Calculated properties

Formula; System; Theory; Remark; Size of the largest atomic moment that opposes the main one (in its PAW sphere) [μB]; Size of the largest atomic moment (in its PAW sphere) [μB]
one NH3 molecule on free-standing graphene with a six-atom hole (one ring); physically adsorbed; HSE06-D3(BJ) on r²SCAN+rVV10 geometries; the molecule can also react with the sheet; 0.58; 0.58